[DFT-r2SCAN] Sc3NO3 (space group P2_1/m, No. 11), substitutional F on the O site (site 3 of 3), substituted fraction x = 1/12: a-axis length = 5.943 Å, cell parameter along the b axis = 3.164 Å, lattice parameter c = 8.727 Å, doped-site bond distance d_avg, averaged over the 5 nearest neighbours = 2.289 Å, volume change per atom = 0.478 %
[DFT-HSE06] La2AlGe2 (lanthanum aluminum germanide) (space group P4/mbm, No. 127), neutral Al-on-Ge antisite defect, 30-atom supercell, referenced to the pure elements (remark: doubtful: it includes the strain energy of another functional's geometry): ΔEf = 0.5 eV
[vdW-DF3-opt2] Zr3TiTe8 (zirconium titanium telluride) (space group C2/m, No. 12): DOS within ~0.4 eV of EF = 0.390 states/eV per atom
[HISS] Y-Sc-Ir-Ni compound YScIrNi (space group F-43m, No. 216), (110) surface, 4.6 Å thick (remark: doubtful: it includes the strain energy of another functional's geometry): E_surf = 1.3 J m-2
[DFT-HSE06] BaUSi2O8 (space group Cmcm, No. 63), neutral O-site vacancy (site 2 of 5), 24 atoms/cell (remark: doubtful: differences from other cells or methods may come from unequal k-meshes, smearings or other settings): largest atomic spin magnetic moment = 1.280 μB
[DFT-r2SCAN] Yb-Pd compound YbPd (space group Pm-3m, No. 221), neutral Pd-on-Yb antisite defect, 32 atoms/cell (remark: doubtful: the average over energy may be far from the value at the Fermi level itself, and can even change the other way): DOS within ~0.4 eV of EF = 7.913 states/eV per atom
[DFT-r2SCAN] Mn-Fe-Co compound Mn3Fe2Co2 (space group R-3m, No. 166), (0001) surface, 13.9 Å thick: DOS within ~0.2 eV of EF = 1.566 states/eV per atom
[DFT-PBEsol] TiMo2Si2C5 (space group P3m1, No. 156), neutral C-site vacancy (site 1 of 5), 40-atom supercell, referenced to the pure elements: ΔEf = 0.5 eV
[rVV10] hexagonal GeSb4Te7 (space group P-3m1, No. 164), substitutional Sc on the Sb site (site 1 of 2), substituted fraction x = 1/12 (remark: doubtful): energy of substitution = -2.4 eV
[HSEsol] SrMn2F6 (strontium manganese fluoride) (space group C2/m, No. 12), (010) surface, 6.1 Å thick (remark: not the ground state): VBM depth below vacuum = 6.0 eV
[DFT-HSE06] MoIrSi (molybdenum iridium silicide) (space group Pnma, No. 62), neutral Ir-site vacancy, 24 atoms/cell: DOS within ~0.4 eV of EF = 0.470 states/eV per atom
[DFT-HSE06] CsSnGaF6 (cesium tin gallium fluoride) (space group P1, No. 1), neutral Ga self-interstitial, 27 atoms/cell: theoretical largest gap near EF = 1.546 eV, theoretical E_LUMO − E_HOMO = 1.389 eV, total spin moment per cell = 1 μB, largest atomic spin magnetic moment = 0.105 μB